Simulation summary

r2SCAN+rVV10 run on Rb3Ce3TiS8 (space group R-3m) finished: magnetic moment at the Ce site = 0.93 μ_B, magnetic moment at the Ti site = 0.17 μ_B
DFT (r2SCAN) run on Na2NbF6 (space group P4_2/mnm) finished: magnetic moment at the Nb site = 0.47 μ_B